DFT results

cubic WSe3 in Pm-3m, #221
functional: PET-MAD-S 1.6 (machine-learned potential)
softest optical mode frequency at q = 0 (negative if unstable): -75.69 cm⁻¹

hexagonal GaN, +2.4% uniaxial strain along [1-100], other dimensions held
functional: optB88-vdW
softest optical mode frequency at q = 0 (negative if unstable): 125.3 cm⁻¹

trigonal NbAlN2 in P-3m1, #164, +2.4% biaxial strain in the (0001) plane
functional: DFT (r2SCAN)
softest optical mode frequency at q = 0 (negative if unstable): 191.1 cm⁻¹

dhcp Au
functional: DFT (r2SCAN)
softest optical mode frequency at q = 0 (negative if unstable): 23.60 cm⁻¹

monoclinic Ca3Mg3N4 in P2/m, #10
functional: PET-OMat-S (machine-learned potential)
softest optical mode frequency at q = 0 (negative if unstable): 43.57 cm⁻¹

trigonal ordered Ge0.25Si0.75 in P3m1, #156
functional: DFT (r2SCAN)
softest optical mode frequency at q = 0 (negative if unstable): 93.63 cm⁻¹

trigonal Al3P2As in P3m1, #156
functional: PET-OMat-S (machine-learned potential)
softest optical mode frequency at q = 0 (negative if unstable): 74.36 cm⁻¹

cubic PbF2
functional: DFT (PBEsol)
softest optical mode frequency at q = 0 (negative if unstable): 113.6 cm⁻¹
relative permittivity εr (electronic contribution, averaged over directions): 3.401
zero-frequency electronic refractive index (directional average): 1.844
signed birefringence (nε − nω): 0.000
experimental value: electronic permittivity = 2.9 (fluorite, approximate value), refractive index = 1.73 (cubic, at 2000 nm)

monoclinic FePd3B4 in Pm, #6
functional: PET-OMat-S (machine-learned potential)
softest optical mode frequency at q = 0 (negative if unstable): 95.10 cm⁻¹

cubic NiCu2 in Fm-3m, #225
functional: PET-OMat-S (machine-learned potential)
softest optical mode frequency at q = 0 (negative if unstable): 182.3 cm⁻¹

InGa2Sb3 in C222
functional: DFT (r2SCAN)
softest optical mode frequency at q = 0 (negative if unstable): 46.34 cm⁻¹

CdSe, 2D sheet
functional: rSCAN
softest optical mode frequency at q = 0 (negative if unstable): 31.76 cm⁻¹

cubic Rb2SiF6 in Fm-3m, #225, -0.5% uniaxial strain along [111]
functional: DFT (PBEsol)
softest optical mode frequency at q = 0 (negative if unstable): 67.77 cm⁻¹
relative permittivity εr (electronic contribution, averaged over directions): 1.951
zero-frequency electronic refractive index (directional average): 1.397
signed birefringence (nε − nω): 0.000
experimental value: unstrained Rb2SiF6 (Fm-3m): refractive index = 1.3534 (at 589 nm)

ZrHfO4 in P-4m2, +2% biaxial strain in the (001) plane, other dimensions held
functional: PET-MAD-S 1.6 (machine-learned potential)
softest optical mode frequency at q = 0 (negative if unstable): -43.39 cm⁻¹

orthorhombic Ba2BiNbO6 in Amm2, #38
functional: SevenNet-0+D3(BJ) (machine-learned potential)
softest optical mode frequency at q = 0 (negative if unstable): 44.92 cm⁻¹

tetragonal ordered Sn0.125Ge0.125Si0.75 in P-42m, #111
functional: DFT (PBE)
softest optical mode frequency at q = 0 (negative if unstable): 82.17 cm⁻¹